Simulation summary

r²SCAN+rVV10 gives FeGd$_{2}$I$_{2}$ (space group P$\bar{3}$m1) a crystal density of 6.63 g/cm^3, a ΔE vs. competing phases of 197 meV atom⁻¹, a crystal binding energy relative to isolated atoms of 4.00 eV per atom and a D(E$_{F}$) of 0.16 per eV per atom.

r2SCAN meta-GGA gives Fe3Os3Ga2 (space group P-4m2) a volume per atom of 13.2 Å³ per atom.